Mg2CdCl6 (C2/m) | PBE+D3(BJ) (remark: doubtful) | hole conductivity effective mass (directional harmonic mean): 2.077 m0
SrMgF4 (Pmn21) | PBE | hole conductivity effective mass (directional harmonic mean): 2.323 m0
InAgHf2O6 (I-42m) | PBE | hole conductivity effective mass (directional harmonic mean): 2.262 m0
In2Ge2O7 (Fd-3m), +0.5% biaxial strain in the (110) plane | r2SCAN (remark: doubtful) | hole conductivity effective mass (directional harmonic mean): 1.867 m0
Sr2InNbO6 (Fm-3m) | r2SCAN (remark: doubtful) | hole conductivity effective mass (directional harmonic mean): 1.309 m0
KAlTi2O6 (P4/mmm) | r2SCAN (remark: doubtful) | hole conductivity effective mass (directional harmonic mean): 1.605 m0
ScAlNb2O8 (C222), +3.6% biaxial strain in the (010) plane | optB88-vdW (remark: doubtful) | hole conductivity effective mass (directional harmonic mean): 1.739 m0
Mg2ZnO3 (P-3m1), +0.8% uniaxial strain along [0001] | PBEsol | hole conductivity effective mass (directional harmonic mean): 1.063 m0 | strain-induced change in total energy: 0.590 meV/atom | uniaxial stress (+ tensile, − compressive): 2.337 GPa
Zn2SeTe (P3m1) | LDA (VWN) | hole conductivity effective mass (directional harmonic mean): 0.175 m0
Al7Ga2P3As6 (Cm), uniaxial strain ∥ [100]: -4.5% | PBEsol | hole conductivity effective mass (directional harmonic mean): 0.237 m0 | strain-induced change in total energy: 15.94 meV/atom | uniaxial stress (+ tensile, − compressive): -4.985 GPa
HfSnSeS3, two-dimensional structure | r2SCAN (remark: doubtful) | hole conductivity effective mass (directional harmonic mean): 0.469 m0
PbMgSeTe (P3m1) | GLLB-SC | hole conductivity effective mass (directional harmonic mean): 0.542 m0
rutile TiO2, shear strain of +4.5% between the [001] and [100] directions | PBEsol | hole conductivity effective mass (directional harmonic mean): 3.200 m0 | strain-induced change in total energy: 7.805 meV/atom | tangential stress: 5.372 GPa [experimental value: unstrained TiO2 (anatase, I41/amd): hole mass = 0.8 m_e (298 K)]
ScInAlN3 (I4mm) | LDA | hole conductivity effective mass (directional harmonic mean): 0.693 m0
MgO, biaxially strained by -2.4% in the (001) plane, cell otherwise fixed | PBE | hole conductivity effective mass (directional harmonic mean): 0.992 m0 | strain-induced change in total energy: 14.28 meV/atom | ⟨σ∥⟩ (tension positive): -10.30 GPa
WMoSe4 (P-6m2) | r2SCAN+rVV10 (remark: doubtful: two programs disagree under rev-vdW-DF2) | hole conductivity effective mass (directional harmonic mean): 0.887 m0